Simulation summary

Task: estimate the transition-state theory with Eckart tunneling on PW6B95-D3(BJ)//ωB97X-D3(BJ) result for the gas-phase ligand exchange between Ta(N(CH3)2)5 and SiH2Cl2 yielding TaH(N(CH3)2)4 and SiHCl2N(CH3)2 (remark: not checked against measurements; overstated, as the saddle lies below the reactants).
Answer: log10 of the high-pressure-limit rate constant (cm³ molecule⁻¹ s⁻¹) at 100 °C -17.8, log10 of the high-pressure-limit rate constant (cm³ molecule⁻¹ s⁻¹) at 200 °C -17.8, log10 of the high-pressure-limit rate constant (cm³ molecule⁻¹ s⁻¹) at 300 °C -17.7 and log10 of the high-pressure-limit rate constant (cm³ molecule⁻¹ s⁻¹) at 400 °C -17.7